compound & case & functional & remark & BDE(0 K) [eV] \\
\hline
gas-phase dissociation Mg(NHMe)2 → Mg(NHMe) + NHMe & - & B2GP-PLYP-D3(BJ)//ωB97X-D3(BJ) & not checked against measurements & 3.13 \\
gas-phase dissociation ScCl2(NHMe) → ScCl(NHMe) + Cl & - & PBE0-D3(BJ)//ωB97X-D3(BJ) & not checked against measurements & 5.33 \\
gas-phase dissociation B(SMe)3 → B(SMe)2 + SMe & - & r2SCAN-D4//ωB97X-D3(BJ) & not checked against measurements & 3.97 \\
the gas-phase dissociation InH2Me → InH2 + CH3 & - & r2SCAN-D4//ωB97X-D3(BJ) & not checked against measurements & 2.46 \\
gas-phase dissociation InH3(SMe2) → InH2(SMe2) + H & - & B2GP-PLYP-D3(BJ)//ωB97X-D3(BJ) & not checked against measurements & 3.05 \\
gas-phase dissociation AlMe3(NMe3) → AlMe3 + NMe3 & - & PBE0-D3(BJ)//ωB97X-D3(BJ) & not checked against measurements & 1.14 \\
the gas-phase dissociation GeCl(NMe2)2 → Ge(NMe2)2 + Cl & - & r2SCAN-D4//ωB97X-D3(BJ) & not checked against measurements & 2.43 \\
SiHFI → SiHF + I (gas phase) & - & CCSD(T)//ωB97X-D3(BJ) & not checked against measurements & 1.80 \\
ZnCl$_{2}$(PH$_{3}$)(g) dissociating to ZnCl$_{2}$(g) and PH$_{3}$(g) & - & ωB97M-V//ωB97X-D3(BJ) & not checked against measurements & 0.37 \\
gas-phase dissociation InBr3(py) → InBr2(py) + Br & py: pyridine & r2SCAN-D4//ωB97X-D3(BJ) & not checked against measurements & 3.44 \\
AlH(NH$_{2}$)$_{2}$ → Al(NH$_{2}$)$_{2}$ + H (gas phase) & - & r2SCAN-D4//ωB97X-D3(BJ) & not checked against measurements & 3.54 \\
gas-phase dissociation Hf(NMe2)(OMe) → Hf(NMe2) + OCH3 & - & CCSD(T)//ωB97X-D3(BJ) & not checked against measurements & 5.28 \\